First-principles data

| compound | symmetry | system | functional | remark | result |
|---|---|---|---|---|---|
| zircon-type ZrSiO₄ | - | hydrogen interstitial defect, in the lowest-energy configuration along its migration path | GGA-PBEsol | not checked against measurements | relaxation volume (charge -1, Fermi level at the valence band top) 3.0 Å³; relaxation volume (charge -1, Fermi level at the conduction band bottom) -1.2 Å³ |
| SiGe etching by aqueous HF₂⁻ plus NH₄⁺ (cluster SiH(OH)₂-GeH₃, Si-Ge bond broken) | - | 1 M pre-complexed etchant, +3 explicit H2O, associative route | r2SCAN-D4/SMD//B3LYP-D4 | this method missed its lab check; the change with temperature is unreliable; ωB97M-V's barriers for Ge and SiGe are far above those from measured etch rates | log10 of the Eyring rate per bond in s⁻¹ (80 °C, 1 mol/L of preassociated etchant) 4.4 |
| orthorhombic Sb₂Se₃ | Pnma, No. 62 | potassium-on-antimony substitution, 4c site, 6-fold coordinated by selenium, average site–Se distance 2.95 Å | r2SCAN+rVV10 | - | distance from the K atom to its nearest neighbour, Se (charge 0) 3.06 Å; displacement of the K atom from the lattice site (charge 0) 0.66 Å; distance from the K atom to its nearest neighbour, Se (charge -2) 3.10 Å; displacement of the K atom from the lattice site (charge -2) 0.45 Å |
| cubic CaF₂ | - | fluorine divacancy, ground-state structure at each charge state q | DD-r2SCAN | the supercell may bias an open shell's anisotropy; not checked against measurements | lowest principal value of the elastic dipole (positive if it expands the crystal) (charge +1, Fermi level at the valence band top) 1.0 eV; middle principal value of the elastic dipole (positive if it expands the crystal) (charge +1, Fermi level at the valence band top) 1.0 eV; highest principal value of the elastic dipole (positive if it expands the crystal) (charge +1, Fermi level at the valence band top) 1.6 eV |
| ZrO₂ (polar orthorhombic Pca2₁) doped with Nd on 6.25% of the cation sublattice and charge-balanced by vacancies on 1.56% of O sites | - | (111) film, -2% biaxial strain, Zr₃₀Nd₂O₆₃ SQS cell, homogeneous polarization switching via the tetragonal phase | r2SCAN+rVV10 | not checked against measurements | switching barrier 40.5 meV per formula unit; energy of the reversed state relative to the start, with the dopants left in place 35.8 meV per formula unit; spontaneous polarization (half the charge switched along c) 46.7 μC/cm²; spontaneous polarization (normal to the film) 27.9 μC/cm² |
| In–O bond cleavage in In(OH)₂(H₂O)-OIn(OH)₂(H₂O) (a cluster model of In₂O₃) by NH₃ in aqueous solution | - | plus 3 explicit H2O, etchant conc. 1 M, route beginning with attachment of the incoming group to the metal | LC-ωPBE-D3(BJ)/SMD//B3LYP-D4 | this method missed its lab check; includes the metal's uptake of water; the metal may hold too few waters; forms with a further bridge, which can be much lower, were left out | Gibbs energy of the first transition state relative to the separated reactants (In-N forms, 25 °C) -13.8 kJ/mol |
| Re | P63/mmc | free-standing 1.78 nm thick (0001) film, 8 atomic layers | r²SCAN | this method missed its lab check on elements' work functions | work function 4.94 eV |
| diamond (Fd-3m structure) in which thallium substitutes for 1.56% of the carbon atoms (2.8×10²¹ impurities per cubic centimeter) | - | periodic charge-neutral doping, pristine r2SCAN lattice constants, SOC not included | r²SCAN | not checked against measurements | magnetic moment per dopant 0.99 μB; magnetic moment on Tl 0.17 μB; magnetic moment on Tl's neighbors 0.38 μB |
| monoclinic Ga₂O₃ | - | lithium-on-gallium substitution, tetrahedral gallium position, defect charge -2 | HSE06 (partly with r2SCAN force constants) + T-matrix | not checked against measurements; the defect's scattering is probably a little low; a charged defect's resonance can depend on the cell's size; the change in the bonds probably reaches beyond the atoms calculated | lowest resonant phonon-scattering frequency (sharp or broad, from the scattering phase shifts) 5.8 THz |
| gas-phase dissociative electron attachment e⁻ + SnCl3(OEt) → SnCl2(OEt) + Cl⁻ | - | - | CCSD(T)//ωB97X-D3(BJ) | not checked against measurements | thermochemical threshold energy at 0 K 0.11 eV |
| β-Si₃N₄(0001) with 6.0 NH₂/nm² and 6.0 NH/nm² | - | band of the symmetric C-H stretch of CH2 bonded to two C (mixed with the C-H stretch of CH2 bonded to two C; one mode per cell) at the reacting site after the step Ru(chd)(CO)3 → Ru(chd)(CO)2* + CO (chd = 1,3-cyclohexadiene), 1.5 nm² supercell | GGA-PBEsol | such values missed their lab check in r2SCAN+rVV10; the product may have lower forms | harmonic wavenumber 2909 cm-1 |
| Ir in place of one Al atom 1.1 Å below the Al-terminated Al3Ti(110) surface | - | - | rev-vdW-DF2 | - | height of Ir above the clean surface's top atoms -1.27 Å; displacement of Ir from the lattice site 0.17 Å; distance from Ir to the nearest Al 2.70 Å; distance from Ir to the nearest Ti 2.72 Å; Bader charge of Ir -2.75 e; largest displacement of a host atom 0.15 Å |
| CuZn | Pm-3m | cleavage on the (111) plane, with a stepped cut in a cell of 4.13 × 7.15 Å | r²SCAN | not checked against measurements; may depend on the slab's thickness | relaxed work of separation (both faces together, for the lowest structure found in r2SCAN) 3.08 J/m² |
| anatase-phase TiO₂ with 1 Ti replaced by In and 1 O replaced by F in a cell of 16 formula units | - | lowest-energy configuration found, zero stress, space group Pmm2 | r2SCAN+rVV10 | not checked against measurements | effective coordination number of In 5.8; largest displacement of In from its ideal site 0.01 Å; largest displacement of O from its ideal site 0.28 Å; largest displacement of F from its ideal site 0.41 Å |
| MgCl2(10-14) | - | ligand transfer Cl* + Hacnac → acnac* + HCl (acnac = 4-iminopent-2-en-2-olate), which hands acnac to a top Mg atom (originally bonded to 5 Cl), 1.56 nm² cell | r2SCAN+rVV10 | this method missed its lab check on barriers; the product has a lower form | overall barrier (largest rise from any state to a later one, desorption included) 2.10 eV |
| H_i defect in amorphous In-W-Zn oxide, cation ratio In:W:Zn = 3:1:2 | - | averaged over sites | HSE06 | a learned potential made the glass; not checked against measurements; leaves out levels buried in the valence band, so may be too shallow | filled Kohn-Sham defect level relative to the conduction band minimum (charge -1, as a hydroxyl beside two trapped electrons) -1.51 eV |
| monoclinic ordered Sc₀.₁₂₅Al₀.₈₇₅N | Cm, No. 8 | tantalum interstitial defect, alloy with ordered site occupancies, growth conditions best suited to forming the defect, μ_Ta − μ_Ta(elemental) = -0.43 eV | r2SCAN with HSE06 band edges | a lower state may be missing; not converged with the cell's size; the host itself is unstable; the chemical potentials are unsure; not checked against measurements | formation energy with Fermi level at valence band top (charge 0) 9.59 eV |
| α-cristobalite SiO2(101) with 4.9 single silanols per nm² | - | band of the O-H stretch of OH bonded to Hf and Si (one mode per cell) at the reacting site after the step O-H* + Hf(OiPr)4 → O-Hf(OiPr)3* + iPrOH, 1.6 nm² cell | GGA-PBEsol | another conformer than in r2SCAN+rVV10; the product may have lower forms | mean length of the stretching bonds 0.986 Å |
| amorphous oxide with a metal composition of In:Ga:Zn = 1:1:2 | - | Ga atom (bonded to 4 O; 3.51 Å from the defect) at an O vacancy (charge +2; the missing O was bonded to 1 Ga and 3 Zn; nearest metals Zn at 2.1 Å, Zn at 2.3 Å, Ga at 2.9 Å, Zn at 2.9 Å and Zn at 3.4 Å) | r²SCAN | not checked against measurements; a learned potential made the glass; without the cell's charged background, about 0.2 eV higher per unit of positive charge; with the core hole its sign may differ | initial-state Ga 1s binding-energy shift (relative to its element's mean in the defect-free film) -0.02 eV; initial-state Ga 1s binding-energy shift (relative to the same atom without the defect) 0.03 eV |
| non-crystalline In-Zn oxide of metal composition In:Zn = 1:3 | - | Zn atom (bonded to 4 O; 3.12 Å from the defect) at two interstitial H from a split H2 (charge 0; as one H on metal and a hydroxyl; the metals nearest to either H are Zn at 1.6 Å, Zn at 2.3 Å, Zn at 2.4 Å, Zn at 2.4 Å and Zn at 2.6 Å) | LAK on r2SCAN geometries | such values missed their lab check; a learned potential made the glass | quadrupole coupling C_Q of ⁶⁷Zn -15.2 MHz |
| amorphous oxide with a metal composition of In:Ga:Zn = 3:1:2 | - | O atom (bonded to 3 In and 1 Zn; 3.87 Å from the defect) at interstitial H (charge -1; as a hydroxyl; nearest metals Ga at 2.4 Å, Ga at 2.5 Å, In at 2.6 Å, In at 2.7 Å and Zn at 3.2 Å) | r²SCAN | not checked against measurements; a learned potential made the glass; it may ionize in a larger cell; metals trap two of the electrons, and in HSE06 such forms are almost never as stable as charge +1; without the cell's charged background, about 0.2 eV higher per unit of positive charge; with the core hole its sign may differ | initial-state O 1s binding-energy shift (relative to its element's mean in the defect-free film) -0.26 eV; initial-state O 1s binding-energy shift (relative to the same atom without the defect) -0.10 eV |
| reaction Ru(CH2CHCH2)2(cod)* → Ru(cyclo[CCH2CH2CHCHCH2CH2CH])(CH2CHCH2)2* + H* on Ru(0001) precovered with 7.5 O per nm² | - | 1.59 nm² cell, cod: 1,5-cyclooctadiene | RPBE//rev-vdW-DF2 | the barrier may be too high, as the path starts above the reactants' lowest state | energy of the transition state less that on the clean surface, both relative to the gas 0.58 eV |
| aqueous conversion of [Cu(C6H5O3)(H2O)4]⁺ (octahedral, doublet, ligand bound by 1 carbonyl O and 1 phenolic O) to [Cu(C6H5O3)(H2O)3]⁺ (square pyramidal, doublet, ligand bound by 1 carbonyl O and 1 phenolic O) | - | balanced by liquid water; ligand, in any protonation state: maltolate | LC-ωPBE-D3(BJ)/SMD//B3LYP-D4 with no outer waters | not checked against measurements | standard Gibbs energy change at 25 °C -8.9 kJ/mol |
| a single Cl adatom on Zr(0001) | - | - | GGA-PBEsol | not checked against measurements | adsorption energy from the free atom (negative if bound) -5.290 eV |